Q: What does PBEsol give for a neutral Pt-site vacancy (V_Pt) (next to 4 Cr and 8 Pt) in YCrPt6 (space group P4/mmm) (calculated in a cell of 32 atoms) (remark: doubtful)?
A: The net μ_spin per cell is 8.382 μ_B.